formula & symmetry & method & result \\
\hline
SrYGa3O7 & Cmm2 & r2SCAN & distance to the next valence band 0.00 eV \\
CrNiRh$_{2}$ & P4/mmm, No. 123 & r2SCAN & width of hyperbolic range 0.00 eV; mean interband ε2 from 800 to 2500 nm 44 \\
Tl4SnTe3 & I4/mcm & r2SCAN+rVV10 & electron mass (in the ab plane) 0.22 m_e; electron mass (along c) 0.040 m_e \\
CuTeSe$_{3}$ & P$\bar{1}$, No. 2 & r2SCAN+rVV10 & states at Fermi level with spin-orbit coupling 0.35 per eV per atom \\
Cs$_{2}$NaTlF$_{6}$ & Fm$\bar{3}$m, No. 225 & r2SCAN & shear modulus 21.1 GPa; Young's modulus 53.7 GPa; Poisson ratio 0.27; density 5.55 g/cm³; hydrostatic bulk modulus 39.4 GPa; universal anisotropy index 0.00 \\
Cu$_{3}$Ga$_{3}$Te$_{4}$Se$_{2}$ & C2, No. 5 & r2SCAN+rVV10 & mean Bader charge (Cu) 0.28 e; mean Bader charge (Ga) 0.80 e; mean Bader charge (Te) -0.44 e; mean Bader charge (Se) -0.73 e \\
C$_{18}$H$_{20}$N$_{4}$NiO$_{6}$ & P$\bar{1}$, No. 2 & r2SCAN+rVV10 & shear modulus 8.6 GPa; Young's modulus 23.2 GPa; Poisson ratio 0.34; density 1.73 g/cm³; hydrostatic bulk modulus 22.6 GPa; universal anisotropy index 3.8 \\
C$_{8}$H$_{11}$Cl$_{2}$NPtSe & P$\bar{1}$, No. 2 & r2SCAN+rVV10 shifted to the HSE06 gap & onset of direct absorption at 1 per μm 3.94 eV; calculated onset above band gap 0.13 eV; onset of direct absorption at 10 per μm 4.55 eV; direct absorption at 589 nm 0.00 per μm; efficiency of an ideal solar cell 0.5 μm thick by direct absorption 0.1 % \\
Co$_{8}$Rh & I4/mmm, No. 139 & r2SCAN & bulk modulus 210 GPa \\
Au$_{3}$Sb$_{2}$Te$_{2}$ & P$\bar{1}$, No. 2 & r2SCAN+rVV10 & electrons per atom (filled shells, Au 5d) 9.6; band centre from the Fermi level (filled shells, Au 5d) -4.71 eV; electrons per atom (filled shells, Sb 5s) 1.8; band centre from the Fermi level (filled shells, Sb 5s) -9.28 eV; electrons per atom (filled shells, Sb 5p) 3.3; band centre from the Fermi level (filled shells, Sb 5p) -3.34 eV \\
RbBiCo$_{2}$Cl$_{8}$ & R$\bar{3}$, No. 148 & r2SCAN+U+rVV10 & sizes of spin moments (with spin-orbit coupling, Co) 2.55 μB \\
RbCdAsCl$_{6}$ & P312, No. 149 & r2SCAN+rVV10 & distance to the next valence band 0.64 eV \\
C15 HfCo$_{2}$ & - & r2SCAN & mean spins with what they induce (Co) 1.02 μB \\
Ni$_{3}$PdGe$_{4}$ & Pm, No. 6 & r2SCAN & volume 14 Å³/atom \\
LaZn$_{3}$P$_{3}$ & P6$_{3}$/mmc, No. 194 & r2SCAN & band centre from the valence band top (filled shells, P 3p) -2.84 eV \\
AlCrCl$_{6}$ & C2, No. 5 & r2SCAN+U+rVV10 & hole mass (along b) 3.1 m_e; hole mass (at 16° from the normal to the ab plane) 3.3 m_e; hole mass (at 16° from a) 8.8 m_e \\